Calculated properties

GW (G0W0 from PBEsol) run on ordered WSe0.5Te1.5 (space group P3m1) finished: calculated band gap Eg = 0.86 eV
DFT (PBE) run on Sn2CO6 (space group C222) finished: CBM effective mass = 0.41 m0
DFT-LDA run on TaMoC2 (space group C2/m) (remark: doubtful: it includes the strain energy of another functional's geometry) finished: enthalpy of formation = -0.30 eV atom⁻¹
r2SCAN meta-GGA run on PbGe9 (space group Cm) (remark: doubtful: it includes the strain energy of another functional's geometry) finished: enthalpy of formation = 0.09 eV atom⁻¹
rev-vdW-DF2 run on PbSi2S (space group Cm) finished: calculated band gap Eg = 0.00 eV
DFT (PBE) run on WC-type NbN, (10-10) plane strained biaxially by +1.2% finished: electronic DOS in a window of about ±0.2 eV centered on the Fermi energy = 0.105 states/eV per atom
PBE0@PBE run on HfSnSi2O8 (space group P2), (010) plane strained biaxially by +2% finished: calculated band gap Eg = 5.66 eV
MS2 run on defect chalcopyrite HgGa2Se4 (space group I-4), +1.5% uniaxial strain along [001], other dimensions held finished: reciprocal of the direction-averaged inverse hole effective mass = 0.277 m0